Calculated properties

The (101) surface plane of Ir2Rh (P4/mmm) (10.5 Å thick film) was studied in HSE, where its density of electronic states g(E) within roughly 0.2 eV on either side of the Fermi level equals 0.757 states/eV per atom.
Within r²SCAN, the (010) surface plane of GaPt2Zr2 (C2/c) (11.2 Å thick film) is found to have a density of electronic states g(E) within roughly 0.2 eV on either side of the Fermi level of 0.746 states/eV per atom.
AsGa3NSb (Cm) was studied in MGGAC, where its density of electronic states g(E) within roughly 0.2 eV on either side of the Fermi level equals 0.069 states/eV per atom.
Within r²SCAN, Fe3Al5 (P4/mmm) is found to have a density of electronic states g(E) within roughly 0.2 eV on either side of the Fermi level of 0.535 states/eV per atom.
Within r2SCAN+rVV10, the (110) surface plane of CuGaZr (F-43m) (8.4 Å thick film) is found to have a density of electronic states g(E) within roughly 0.2 eV on either side of the Fermi level of 0.571 states/eV per atom.
The (11-20) surface of ScHfN2 (R-3m) (4.8 Å film) was studied in r2SCAN+SOC, where its density of electronic states g(E) within roughly 0.2 eV on either side of the Fermi level equals 0.532 states/eV per atom.
The (10-10) surface plane of B2Fe (P63/mmc) (9.6 Å thick film) was studied in AM05, where its density of electronic states g(E) within roughly 0.2 eV on either side of the Fermi level equals 0.406 states/eV per atom, its spin polarisation near the Fermi level equals -5.25 % and its maximum atom-resolved spin moment equals 0.858 μ_B.
Within MS1, the (11-20) surface plane of AuBa6Ni (P-31c) (7.7 Å thick film) is found to have a density of electronic states g(E) within roughly 0.2 eV on either side of the Fermi level of 0.985 states/eV per atom.